Calculated properties

Compound & Symmetry & System & Theory & Remark & Result \\
\hline
tetragonal Ta₄Ir intermetallic & I4/m, #87 & (100) surface plane, thickness t = 10.7 Å & r2SCAN & - & density of electronic states g(E) within roughly 0.2 eV on either side of the Fermi level 0.902 states/eV per atom \\
rhombohedral Ta₂Nb₂C₃ (tantalum niobium carbide) & R3̄m, #166 & (101̄1) surface plane, thickness t = 10.7 Å & HSE06 & doubtful: the cells may differ in a second way, such as a distortion that only some of them made, so their differences needn't come from the stated change & density of electronic states g(E) within roughly 0.2 eV on either side of the Fermi level 0.292 states/eV per atom \\
tetragonal NdRh₂P₂ (neodymium rhodium phosphide) & P4/nmm, #129 & - & HSE06 & - & density of electronic states g(E) within roughly 0.2 eV on either side of the Fermi level 0.313 states/eV per atom; spin polarization near the Fermi level 1.15 %; maximum atom-resolved spin moment 3.039 μB \\
HfTa5Mo4 & P4/mmm & (110) surface, 9.1 Å film & PBEsol & - & density of electronic states g(E) within roughly 0.2 eV on either side of the Fermi level 0.836 states/eV per atom \\